Relaxed structures from a DFT study of these cases:
- MoCl5 adsorbed on a full inhibitor layer of pyridine (bound by pyridine → C5H4N* + ½ H2; 4.2 per nm²) on bare Pt(111)
- the reaction MoCl5 → MoCl4* + Cl* at a full inhibitor layer of pyridine (bound by pyridine → C5H4N* + ½ H2; 4.2 per nm²) on bare Pt(111)
- the reaction [C5H4N]* + MoCl5 → Cl* + [C5H4N]MoCl4* at a full inhibitor layer of pyridine (bound by pyridine → C5H4N* + ½ H2; 4.2 per nm²) on bare Pt(111)
- MoCl5 adsorbed on a full inhibitor layer of pyridine (bound by pyridine → C5H4N* + ½ H2; 4.2 per nm²), less one molecule per cell, on bare Pt(111)
- the reaction MoCl5 → MoCl4* + Cl* at a full inhibitor layer of pyridine (bound by pyridine → C5H4N* + ½ H2; 4.2 per nm²), less one molecule per cell, on bare Pt(111)

They can include metastable forms and reference structures, such as a clean host or a free molecule. Learned potentials proposed many of the starting structures, and made any amorphous part.

A slab (C30Cl5H24MoN6Pt100, net moment 0.9 μB), relaxed in r2SCAN+rVV10 with the first 50 atoms held:
166
Lattice="13.878 0 0 -6.939 12.0187 0 0 0 27.5" pbc="T T F"
Pt 0 1.602 6
Pt 2.776 1.602 6
Pt 5.551 1.602 6
Pt 8.327 1.602 6
Pt 11.102 1.602 6
Pt -1.388 4.006 6
Pt 1.388 4.006 6
Pt 4.163 4.006 6
Pt 6.939 4.006 6
Pt 9.715 4.006 6
Pt -2.776 6.41 6
Pt 0 6.41 6
Pt 2.776 6.41 6
Pt 5.551 6.41 6
Pt 8.327 6.41 6
Pt -4.163 8.814 6
Pt -1.388 8.814 6
Pt 1.388 8.814 6
Pt 4.163 8.814 6
Pt 6.939 8.814 6
Pt -5.551 11.217 6
Pt -2.776 11.217 6
Pt 0 11.217 6
Pt 2.776 11.217 6
Pt 5.551 11.217 6
Pt 1.388 0.801 8.266
Pt 4.163 0.801 8.266
Pt 6.939 0.801 8.266
Pt 9.715 0.801 8.266
Pt 12.49 0.801 8.266
Pt 0 3.205 8.266
Pt 2.776 3.205 8.266
Pt 5.551 3.205 8.266
Pt 8.327 3.205 8.266
Pt 11.102 3.205 8.266
Pt -1.388 5.609 8.266
Pt 1.388 5.609 8.266
Pt 4.163 5.609 8.266
Pt 6.939 5.609 8.266
Pt 9.715 5.609 8.266
Pt -2.776 8.012 8.266
Pt 0 8.012 8.266
Pt 2.776 8.012 8.266
Pt 5.551 8.012 8.266
Pt 8.327 8.012 8.266
Pt -4.163 10.416 8.266
Pt -1.388 10.416 8.266
Pt 1.388 10.416 8.266
Pt 4.163 10.416 8.266
Pt 6.939 10.416 8.266
Pt 0.013 0.02 10.516
Pt 8.327 0.006 10.472
Pt 4.175 2.453 10.515
Pt 0.003 4.766 10.498
Pt 8.339 4.803 10.548
Pt 11.104 4.785 10.505
Pt -1.392 7.193 10.453
Pt 1.442 7.174 10.525
Pt 6.911 7.159 10.504
Pt 2.812 9.544 10.537
Pt -5.528 9.623 10.487
Pt -2.783 9.629 10.483
Pt 0.053 9.576 10.493
Pt 5.543 9.576 10.476
Pt -1.403 12.004 10.508
Pt 4.201 12.008 10.537
Pt 2.82 0.067 10.571
Pt 1.399 2.418 10.578
Pt 6.96 2.438 10.578
Pt 9.713 2.403 10.554
Pt 12.45 2.376 10.586
Pt 2.796 4.839 10.62
Pt 5.529 4.802 10.584
Pt 9.681 7.225 10.554
Pt 4.181 7.18 10.703
Pt -0.028 6.42 12.705
Pt -1.386 8.768 12.704
Pt 7.023 8.81 12.67
Pt 2.749 11.13 12.682
Pt -5.509 11.216 12.737
Pt -0.029 11.163 12.746
Pt 5.568 1.51 12.751
Pt -0.002 1.61 12.83
Pt -1.383 3.999 12.844
Pt 1.425 4.139 12.843
Pt -2.772 6.405 12.754
Pt 1.328 8.825 12.827
Pt 5.63 11.19 12.792
Pt 8.295 1.509 12.861
Pt 11.035 1.521 12.94
Pt 2.817 1.561 12.88
Pt 6.946 3.851 12.883
Pt 9.744 4.009 12.852
Pt 8.339 6.433 12.878
Pt -4.127 8.78 12.866
Pt 4.168 4.008 12.975
Pt 5.605 6.444 12.958
Pt 4.256 8.875 13.04
Pt -2.751 11.164 12.951
Pt 2.806 6.566 13.165
C 6.893 6.047 14.515
C 8.825 1.106 14.697
N 7.012 4.696 14.729
N 5.688 10.545 14.725
N 3.188 2.143 14.796
C 3.891 3.298 14.788
N 1.493 8.404 14.791
N -3.701 9.317 14.797
C 4.815 9.521 14.836
C -2.978 10.459 14.774
N 10.159 1.095 14.88
C 2.183 7.258 14.925
Cl -0.434 1.885 15.124
Cl 10.166 4.199 15.243
Mo -1.256 4.329 15.325
Cl 1.111 4.413 15.256
H 6.961 7.962 15.487
H -6.612 11.631 15.467
H 6.893 0.817 15.555
C 7.027 6.894 15.641
H 0.424 9.99 15.557
C 6.504 10.912 15.722
H 2.225 0.639 15.813
C 7.958 0.803 15.751
Cl -1.437 6.6 15.801
H 9.408 7.7 15.816
C 0.959 9.085 15.816
C 2.799 1.548 15.927
C 7.25 4.172 15.927
C -3.936 8.635 15.922
H 7.355 3.097 15.97
C 4.249 3.87 16.01
H 4.79 4.804 16.011
C -2.471 10.957 15.976
H -1.891 11.869 15.961
C 10.669 0.779 16.077
C 4.6 9.002 16.113
H 11.741 0.79 16.167
C 2.356 6.762 16.225
H 3.899 8.203 16.249
H 2.932 5.865 16.378
C 7.254 6.356 16.894
C 8.482 0.488 16.993
C 6.348 10.394 16.992
C 7.363 4.974 17.051
C 1.089 8.609 17.103
C -3.478 9.108 17.139
C 9.861 0.471 17.157
C 3.131 2.079 17.158
C 3.873 3.255 17.194
C 5.337 9.463 17.193
C -2.735 10.283 17.16
C 1.791 7.424 17.303
Cl -1.414 3.578 17.575
H 7.357 7.017 17.748
H 7.821 0.251 17.822
H 7.004 10.723 17.788
H 0.635 9.149 17.923
H 7.569 4.519 18.01
H -3.665 8.533 18.036
H 10.324 0.234 18.105
H 2.796 1.586 18.061
H 4.142 3.705 18.144
H -2.349 10.669 18.098
H 5.154 9.047 18.178
H 1.906 7.015 18.3

A slab (C30Cl5H24MoN6Pt100, net moment 1 μB), relaxed in r2SCAN+rVV10 with the first 50 atoms held:
166
Lattice="13.878 0 0 -6.939 12.0187 0 0 0 27.5" pbc="T T F"
Pt 0 1.602 6
Pt 2.776 1.602 6
Pt 5.551 1.602 6
Pt 8.327 1.602 6
Pt 11.102 1.602 6
Pt -1.388 4.006 6
Pt 1.388 4.006 6
Pt 4.163 4.006 6
Pt 6.939 4.006 6
Pt 9.715 4.006 6
Pt -2.776 6.41 6
Pt 0 6.41 6
Pt 2.776 6.41 6
Pt 5.551 6.41 6
Pt 8.327 6.41 6
Pt -4.163 8.814 6
Pt -1.388 8.814 6
Pt 1.388 8.814 6
Pt 4.163 8.814 6
Pt 6.939 8.814 6
Pt -5.551 11.217 6
Pt -2.776 11.217 6
Pt 0 11.217 6
Pt 2.776 11.217 6
Pt 5.551 11.217 6
Pt 1.388 0.801 8.266
Pt 4.163 0.801 8.266
Pt 6.939 0.801 8.266
Pt 9.715 0.801 8.266
Pt 12.49 0.801 8.266
Pt 0 3.205 8.266
Pt 2.776 3.205 8.266
Pt 5.551 3.205 8.266
Pt 8.327 3.205 8.266
Pt 11.102 3.205 8.266
Pt -1.388 5.609 8.266
Pt 1.388 5.609 8.266
Pt 4.163 5.609 8.266
Pt 6.939 5.609 8.266
Pt 9.715 5.609 8.266
Pt -2.776 8.012 8.266
Pt 0 8.012 8.266
Pt 2.776 8.012 8.266
Pt 5.551 8.012 8.266
Pt 8.327 8.012 8.266
Pt -4.163 10.416 8.266
Pt -1.388 10.416 8.266
Pt 1.388 10.416 8.266
Pt 4.163 10.416 8.266
Pt 6.939 10.416 8.266
Pt 0.017 0.015 10.511
Pt 8.324 0.007 10.474
Pt 4.173 2.456 10.516
Pt 0.008 4.763 10.499
Pt 8.33 4.78 10.526
Pt 11.106 4.781 10.5
Pt -4.162 7.236 10.507
Pt -1.372 7.197 10.452
Pt 1.451 7.174 10.526
Pt 6.898 7.158 10.495
Pt 2.811 9.543 10.539
Pt -5.536 9.613 10.484
Pt -2.774 9.641 10.485
Pt 0.059 9.582 10.497
Pt 5.541 9.567 10.481
Pt -1.405 12.008 10.521
Pt 4.201 12.003 10.537
Pt 2.823 0.062 10.566
Pt 1.403 2.417 10.577
Pt 6.951 2.437 10.59
Pt 9.713 2.394 10.554
Pt 12.452 2.372 10.584
Pt 2.801 4.839 10.636
Pt 5.522 4.802 10.59
Pt 4.187 7.183 10.739
Pt -2.746 6.395 12.741
Pt -0.02 6.412 12.709
Pt 8.387 6.405 12.729
Pt -1.381 8.764 12.71
Pt 7.025 8.762 12.692
Pt 2.743 11.137 12.68
Pt -5.499 11.202 12.726
Pt 5.567 1.522 12.759
Pt -0.004 1.598 12.823
Pt -1.381 3.99 12.845
Pt 9.742 4.007 12.846
Pt -4.132 8.764 12.829
Pt 1.329 8.82 12.84
Pt -0.027 11.169 12.753
Pt 5.656 11.165 12.773
Pt 2.817 1.542 12.868
Pt 8.282 1.533 12.861
Pt 11.027 1.518 12.94
Pt 6.936 3.926 12.916
Pt 1.42 4.13 12.854
Pt 4.154 3.979 13.011
Pt 5.612 6.418 13.017
Pt -2.743 11.142 12.983
Pt 4.24 8.875 13.062
Pt 2.809 6.555 13.165
C 8.808 1.108 14.692
N 5.677 10.562 14.713
N 3.164 2.082 14.791
C 3.872 3.234 14.82
N 6.871 4.686 14.818
C 6.384 5.949 14.765
N 1.474 8.363 14.804
N -3.78 9.272 14.772
C 4.685 9.656 14.844
C -3.013 10.387 14.786
N 10.142 1.117 14.883
C 2.212 7.243 14.928
Cl -0.421 1.862 15.118
Cl 10.159 4.227 15.232
Mo -1.26 4.307 15.328
Cl 1.112 4.407 15.275
H 6.874 0.792 15.537
H -6.552 11.532 15.452
H 0.321 9.878 15.593
H 2.197 0.544 15.747
C 7.937 0.795 15.741
H 9.172 7.704 15.738
C 6.474 10.927 15.722
Cl -1.457 6.577 15.809
C 0.897 8.994 15.837
C 2.765 1.45 15.898
H 7.648 3.117 15.898
C 6.421 6.73 15.925
H 6.083 7.752 15.875
C -4.111 8.598 15.879
C 7.299 4.137 15.957
C -2.52 10.838 16.012
H -1.896 11.721 16.035
C 10.646 0.841 16.092
C 4.22 3.758 16.066
H 4.764 4.688 16.116
C 4.288 9.353 16.147
H 11.717 0.869 16.19
C 2.425 6.746 16.221
H 3.444 8.719 16.32
H 3.049 5.879 16.357
C 8.456 0.519 16.995
C 6.182 10.554 17.019
C 3.085 1.939 17.149
C 7.308 4.856 17.139
C 6.883 6.179 17.112
C 1.04 8.498 17.117
C -3.673 9.034 17.116
C 9.832 0.547 17.173
C 3.83 3.109 17.226
C 5.026 9.812 17.229
C -2.86 10.162 17.176
C 1.814 7.356 17.305
Cl -1.433 3.531 17.57
H 7.793 0.285 17.821
H 6.822 10.879 17.828
H 0.544 8.993 17.941
H 2.743 1.416 18.032
H 7.679 4.387 18.041
H 6.907 6.786 18.012
H -3.934 8.471 18.002
H 10.292 0.348 18.131
H -2.485 10.513 18.131
H 4.094 3.53 18.19
H 4.709 9.552 18.234
H 1.947 6.94 18.297

A slab (C30H24N6Pt100), relaxed in r2SCAN+rVV10 with the first 50 atoms held:
160
Lattice="13.878 0 0 -6.939 12.0187 0 0 0 25" pbc="T T F"
Pt 0 1.602 6
Pt 2.776 1.602 6
Pt 5.551 1.602 6
Pt 8.327 1.602 6
Pt 11.102 1.602 6
Pt -1.388 4.006 6
Pt 1.388 4.006 6
Pt 4.163 4.006 6
Pt 6.939 4.006 6
Pt 9.715 4.006 6
Pt -2.776 6.41 6
Pt 0 6.41 6
Pt 2.776 6.41 6
Pt 5.551 6.41 6
Pt 8.327 6.41 6
Pt -4.163 8.814 6
Pt -1.388 8.814 6
Pt 1.388 8.814 6
Pt 4.163 8.814 6
Pt 6.939 8.814 6
Pt -5.551 11.217 6
Pt -2.776 11.217 6
Pt 0 11.217 6
Pt 2.776 11.217 6
Pt 5.551 11.217 6
Pt 1.388 0.801 8.266
Pt 4.163 0.801 8.266
Pt 6.939 0.801 8.266
Pt 9.715 0.801 8.266
Pt 12.49 0.801 8.266
Pt 0 3.205 8.266
Pt 2.776 3.205 8.266
Pt 5.551 3.205 8.266
Pt 8.327 3.205 8.266
Pt 11.102 3.205 8.266
Pt -1.388 5.609 8.266
Pt 1.388 5.609 8.266
Pt 4.163 5.609 8.266
Pt 6.939 5.609 8.266
Pt 9.715 5.609 8.266
Pt -2.776 8.012 8.266
Pt 0 8.012 8.266
Pt 2.776 8.012 8.266
Pt 5.551 8.012 8.266
Pt 8.327 8.012 8.266
Pt -4.163 10.416 8.266
Pt -1.388 10.416 8.266
Pt 1.388 10.416 8.266
Pt 4.163 10.416 8.266
Pt 6.939 10.416 8.266
Pt 8.323 0.013 10.495
Pt 1.409 2.396 10.505
Pt 4.187 2.44 10.526
Pt 9.711 2.39 10.517
Pt -2.767 4.804 10.48
Pt 0.023 4.777 10.462
Pt 8.313 4.799 10.494
Pt -4.151 7.25 10.52
Pt -1.369 7.2 10.467
Pt 1.448 7.181 10.516
Pt 6.907 7.173 10.509
Pt -5.528 9.615 10.507
Pt -2.765 9.645 10.493
Pt 0.059 9.595 10.507
Pt 5.541 9.582 10.502
Pt -1.399 12.011 10.531
Pt 4.185 12.014 10.534
Pt 6.933 11.996 10.53
Pt 2.813 0.051 10.589
Pt 6.976 2.422 10.627
Pt 12.465 2.374 10.562
Pt 2.832 4.838 10.601
Pt 5.54 4.791 10.603
Pt 2.807 9.562 10.55
Pt 4.194 7.189 10.719
Pt 9.752 4.043 12.73
Pt -0.034 6.364 12.722
Pt 8.41 6.42 12.728
Pt -1.353 8.757 12.709
Pt 7.006 8.792 12.717
Pt 2.771 11.187 12.705
Pt 5.573 1.528 12.785
Pt 0.042 1.624 12.805
Pt -1.351 4.024 12.795
Pt 1.361 4.022 12.754
Pt -2.734 6.378 12.784
Pt 1.379 8.82 12.841
Pt -5.541 11.214 12.772
Pt 0.001 11.183 12.779
Pt 5.621 11.233 12.829
Pt 8.349 1.533 12.936
Pt 2.783 1.551 12.875
Pt 11.162 1.681 12.878
Pt 6.979 3.91 12.913
Pt -4.12 8.776 12.856
Pt 4.145 3.979 12.998
Pt 5.601 6.409 13.01
Pt 4.222 8.826 13.013
Pt -2.74 11.161 12.963
Pt 2.738 6.426 13.065
C 9.115 1.263 14.722
C 6.469 5.978 14.726
N 10.43 1.593 14.784
N 3.055 2.159 14.796
C 3.793 3.297 14.81
N 6.99 4.725 14.782
C 1.916 6.933 14.788
N 1.394 8.186 14.767
N -3.712 9.302 14.787
C 4.563 9.574 14.807
C -2.98 10.442 14.773
N 5.356 10.674 14.765
H 13.494 0.047 15.679
H 0.397 9.745 15.665
H 2.057 0.644 15.761
H 7.427 0.578 15.845
H 7.977 3.24 15.806
H 9.338 7.706 15.789
H 6.23 7.81 15.806
C 0.79 8.747 15.821
C 8.458 0.902 15.907
C 2.648 1.54 15.909
C 11.07 1.758 15.946
H 12.096 2.097 15.874
C 7.58 4.241 15.881
C 6.589 6.794 15.86
C -3.961 8.614 15.906
C 5.895 11.225 15.857
H 2.141 5.169 15.982
C 1.782 6.187 15.965
C -2.468 10.925 15.983
H -1.884 11.836 15.973
C 4.17 3.82 16.053
H 4.739 4.739 16.09
H 3.574 8.202 16.133
C 4.204 9.077 16.067
C 7.672 4.998 17.034
C 7.174 6.3 17.013
C 0.673 8.054 17.01
C 9.124 1.017 17.117
C 10.434 1.493 17.146
C 1.166 6.751 17.071
C -3.478 9.059 17.123
C 5.599 10.735 17.115
C 2.997 2.029 17.155
C 3.777 3.181 17.219
C 4.716 9.664 17.214
C -2.722 10.23 17.155
H 8.148 4.577 17.909
H 7.256 6.936 17.889
H 0.175 8.517 17.852
H 8.617 0.758 18.04
H 2.669 1.509 18.046
H 1.055 6.168 17.978
H -3.681 8.488 18.02
H 6.039 11.197 17.989
H 10.97 1.628 18.076
H -2.326 10.598 18.096
H 4.072 3.591 18.179
H 4.446 9.263 18.186

A slab (C30Cl5H24MoN6Pt100), relaxed in r2SCAN+rVV10 with the first 50 atoms held:
166
Lattice="13.878 0 0 -6.939 12.0187 0 0 0 27.5" pbc="T T F"
Pt 0 1.602 6
Pt 2.776 1.602 6
Pt 5.551 1.602 6
Pt 8.327 1.602 6
Pt 11.102 1.602 6
Pt -1.388 4.006 6
Pt 1.388 4.006 6
Pt 4.163 4.006 6
Pt 6.939 4.006 6
Pt 9.715 4.006 6
Pt -2.776 6.41 6
Pt 0 6.41 6
Pt 2.776 6.41 6
Pt 5.551 6.41 6
Pt 8.327 6.41 6
Pt -4.163 8.814 6
Pt -1.388 8.814 6
Pt 1.388 8.814 6
Pt 4.163 8.814 6
Pt 6.939 8.814 6
Pt -5.551 11.217 6
Pt -2.776 11.217 6
Pt 0 11.217 6
Pt 2.776 11.217 6
Pt 5.551 11.217 6
Pt 1.388 0.801 8.266
Pt 4.163 0.801 8.266
Pt 6.939 0.801 8.266
Pt 9.715 0.801 8.266
Pt 12.49 0.801 8.266
Pt 0 3.205 8.266
Pt 2.776 3.205 8.266
Pt 5.551 3.205 8.266
Pt 8.327 3.205 8.266
Pt 11.102 3.205 8.266
Pt -1.388 5.609 8.266
Pt 1.388 5.609 8.266
Pt 4.163 5.609 8.266
Pt 6.939 5.609 8.266
Pt 9.715 5.609 8.266
Pt -2.776 8.012 8.266
Pt 0 8.012 8.266
Pt 2.776 8.012 8.266
Pt 5.551 8.012 8.266
Pt 8.327 8.012 8.266
Pt -4.163 10.416 8.266
Pt -1.388 10.416 8.266
Pt 1.388 10.416 8.266
Pt 4.163 10.416 8.266
Pt 6.939 10.416 8.266
Pt 0.014 0.006 10.515
Pt 8.336 0.003 10.477
Pt 4.184 2.445 10.518
Pt 9.713 2.407 10.549
Pt 0.005 4.773 10.483
Pt 8.325 4.807 10.531
Pt 11.089 4.798 10.492
Pt -1.396 7.191 10.489
Pt 1.411 7.166 10.548
Pt 6.915 7.162 10.494
Pt 2.804 9.548 10.531
Pt -5.519 9.611 10.478
Pt -2.772 9.623 10.494
Pt 0.045 9.573 10.506
Pt 5.541 9.575 10.476
Pt -1.397 11.997 10.509
Pt 4.209 12.009 10.549
Pt 2.824 0.066 10.573
Pt 1.408 2.42 10.573
Pt 6.966 2.423 10.582
Pt 12.461 2.369 10.598
Pt 2.789 4.836 10.617
Pt 5.526 4.799 10.573
Pt 9.702 7.227 10.587
Pt 4.163 7.18 10.682
Pt -1.385 8.762 12.745
Pt 7.02 8.799 12.666
Pt 2.771 11.15 12.691
Pt -5.498 11.195 12.715
Pt 5.58 1.496 12.757
Pt 0.031 1.583 12.833
Pt -1.4 3.959 12.781
Pt 9.697 4.005 12.819
Pt 1.391 4.105 12.829
Pt -2.766 6.366 12.849
Pt -0.081 6.39 12.785
Pt 1.341 8.825 12.826
Pt -0.005 11.163 12.754
Pt 5.638 11.172 12.82
Pt 2.851 1.548 12.893
Pt 8.322 1.503 12.883
Pt 11.098 1.566 12.944
Pt 6.921 3.833 12.865
Pt 4.143 4.03 12.946
Pt 5.584 6.44 12.932
Pt 8.317 6.427 12.868
Pt -4.125 8.749 12.888
Pt -2.732 11.15 12.942
Pt 4.236 8.857 13.001
Pt 2.76 6.544 13.155
C 6.875 6.024 14.496
C 8.937 1.167 14.708
N 6.972 4.672 14.707
N 5.694 10.446 14.743
N 10.275 1.271 14.849
N 3.23 2.182 14.808
C 3.862 3.375 14.773
N 1.569 8.451 14.794
N -3.783 9.386 14.812
C 4.788 9.45 14.817
C -2.986 10.476 14.77
C 2.145 7.241 14.923
Mo -1.46 5.149 14.978
Cl 0.024 1.595 15.135
Cl 0.838 4.469 15.127
Cl 10.104 4.488 15.188
H 6.919 7.929 15.487
H -6.553 11.412 15.54
C 6.983 6.86 15.633
H 0.74 10.167 15.568
H 7.076 0.742 15.662
C 8.144 0.842 15.813
Cl -1.372 7.328 15.76
C 1.168 9.205 15.824
C 6.522 10.73 15.759
H 2.425 0.622 15.876
H 7.254 3.059 15.944
C 7.17 4.136 15.908
H 4.676 4.967 15.945
H 9.166 7.889 15.875
H -1.795 11.825 15.925
C 10.859 1.105 16.041
C 2.932 1.569 15.958
C 4.197 3.999 15.975
C -4.116 8.787 15.959
C -2.455 10.969 15.963
H 11.932 1.23 16.067
C 4.538 8.899 16.071
C 2.244 6.718 16.22
H 3.825 8.107 16.168
H 2.685 5.748 16.371
C 7.177 6.313 16.887
C 8.739 0.657 17.05
C 7.271 4.929 17.038
C 6.318 10.191 17.015
C 1.279 8.732 17.115
C 10.116 0.799 17.168
C 3.263 2.139 17.173
C 3.899 3.375 17.176
Cl -1.449 4.236 17.176
C -3.674 9.287 17.171
C 5.262 9.306 17.179
C -2.817 10.381 17.167
C 1.791 7.453 17.305
H 7.261 6.968 17.749
H 6.984 10.463 17.823
H 8.132 0.409 17.914
H 0.936 9.341 17.941
H 7.447 4.467 18
H 10.626 0.679 18.114
H 3.006 1.624 18.089
H 4.157 3.858 18.113
H -3.95 8.781 18.087
H 5.043 8.87 18.148
H -2.423 10.772 18.099
H 1.859 7.03 18.3

A slab (C30Cl5H24MoN6Pt100, net moment 0.1 μB), relaxed in r2SCAN+rVV10 with the first 50 atoms held:
166
Lattice="13.878 0 0 -6.939 12.0187 0 0 0 27.5" pbc="T T F"
Pt 0 1.602 6
Pt 2.776 1.602 6
Pt 5.551 1.602 6
Pt 8.327 1.602 6
Pt 11.102 1.602 6
Pt -1.388 4.006 6
Pt 1.388 4.006 6
Pt 4.163 4.006 6
Pt 6.939 4.006 6
Pt 9.715 4.006 6
Pt -2.776 6.41 6
Pt 0 6.41 6
Pt 2.776 6.41 6
Pt 5.551 6.41 6
Pt 8.327 6.41 6
Pt -4.163 8.814 6
Pt -1.388 8.814 6
Pt 1.388 8.814 6
Pt 4.163 8.814 6
Pt 6.939 8.814 6
Pt -5.551 11.217 6
Pt -2.776 11.217 6
Pt 0 11.217 6
Pt 2.776 11.217 6
Pt 5.551 11.217 6
Pt 1.388 0.801 8.266
Pt 4.163 0.801 8.266
Pt 6.939 0.801 8.266
Pt 9.715 0.801 8.266
Pt 12.49 0.801 8.266
Pt 0 3.205 8.266
Pt 2.776 3.205 8.266
Pt 5.551 3.205 8.266
Pt 8.327 3.205 8.266
Pt 11.102 3.205 8.266
Pt -1.388 5.609 8.266
Pt 1.388 5.609 8.266
Pt 4.163 5.609 8.266
Pt 6.939 5.609 8.266
Pt 9.715 5.609 8.266
Pt -2.776 8.012 8.266
Pt 0 8.012 8.266
Pt 2.776 8.012 8.266
Pt 5.551 8.012 8.266
Pt 8.327 8.012 8.266
Pt -4.163 10.416 8.266
Pt -1.388 10.416 8.266
Pt 1.388 10.416 8.266
Pt 4.163 10.416 8.266
Pt 6.939 10.416 8.266
Pt 0.015 0.003 10.503
Pt 8.333 0.006 10.48
Pt 4.184 2.451 10.519
Pt 0.015 4.772 10.488
Pt 8.315 4.782 10.506
Pt 11.096 4.792 10.484
Pt -4.136 7.239 10.531
Pt -1.365 7.196 10.486
Pt 6.895 7.159 10.484
Pt 2.8 9.546 10.537
Pt -5.529 9.603 10.472
Pt -2.76 9.638 10.493
Pt 0.051 9.582 10.509
Pt 5.533 9.564 10.479
Pt -1.398 12.006 10.523
Pt 4.207 12.005 10.549
Pt 2.829 0.063 10.564
Pt 1.412 2.419 10.573
Pt 6.959 2.425 10.6
Pt 9.714 2.399 10.553
Pt 12.465 2.367 10.596
Pt 2.798 4.837 10.636
Pt 5.517 4.8 10.583
Pt 1.422 7.165 10.552
Pt 4.166 7.184 10.725
Pt 8.373 6.406 12.706
Pt -1.385 8.762 12.747
Pt 7.019 8.754 12.679
Pt -5.492 11.192 12.696
Pt 2.759 11.156 12.692
Pt 5.579 1.514 12.768
Pt 0.022 1.58 12.827
Pt -1.402 3.95 12.785
Pt 9.697 4.003 12.813
Pt 1.396 4.1 12.84
Pt -2.739 6.362 12.814
Pt -0.066 6.381 12.801
Pt -4.135 8.745 12.837
Pt 1.329 8.818 12.842
Pt 5.662 11.15 12.787
Pt -0.007 11.172 12.763
Pt 2.848 1.533 12.879
Pt 8.306 1.525 12.888
Pt 11.087 1.564 12.945
Pt 6.914 3.911 12.904
Pt 4.133 4 12.991
Pt 5.592 6.418 12.997
Pt 4.215 8.864 13.036
Pt -2.724 11.135 12.979
Pt 2.769 6.544 13.167
C 8.927 1.152 14.705
C 6.371 5.943 14.743
N 5.712 10.456 14.715
N 3.206 2.112 14.804
C 3.851 3.298 14.811
N 6.844 4.675 14.799
N 1.497 8.397 14.81
N -3.892 9.355 14.771
C 4.668 9.61 14.83
C -3.045 10.409 14.781
N 10.263 1.286 14.852
C 2.174 7.237 14.933
Mo -1.422 5.133 14.98
Cl 0.005 1.544 15.129
Cl 0.872 4.448 15.154
Cl 10.09 4.582 15.166
H -6.427 11.245 15.476
H 7.071 0.671 15.644
H 0.455 9.988 15.598
C 6.545 10.719 15.729
H 2.378 0.519 15.799
C 8.136 0.796 15.802
Cl -1.569 7.302 15.773
H 8.862 7.934 15.752
C 0.979 9.073 15.844
C 2.891 1.458 15.925
H 7.607 3.099 15.878
C 7.261 4.12 15.94
C 6.416 6.723 15.904
H 6.089 7.749 15.854
C -4.349 8.777 15.886
C 4.181 3.865 16.043
C -2.547 10.849 16.01
H -1.839 11.666 16.025
C 10.841 1.15 16.052
H 11.909 1.303 16.087
H 4.671 4.825 16.069
C 4.247 9.308 16.125
C 2.331 6.716 16.223
H 3.373 8.718 16.285
H 2.866 5.792 16.359
C 8.727 0.633 17.044
C 6.22 10.343 17.019
C 7.269 4.837 17.123
C 6.862 6.166 17.093
C 1.102 8.578 17.127
C -3.945 9.238 17.126
C 10.096 0.829 17.174
C 3.212 1.976 17.165
C 3.861 3.203 17.218
Cl -1.447 4.173 17.152
C 5.005 9.702 17.218
C -3.011 10.267 17.182
C 1.772 7.373 17.31
H 6.897 10.577 17.83
H 8.123 0.363 17.904
H 7.629 4.364 18.027
H 6.888 6.772 17.993
H -4.316 8.755 18.021
H 0.653 9.114 17.953
H 10.601 0.737 18.126
H 2.94 1.429 18.058
H -2.642 10.618 18.139
H 4.117 3.651 18.172
H 4.666 9.446 18.216
H 1.869 6.943 18.3
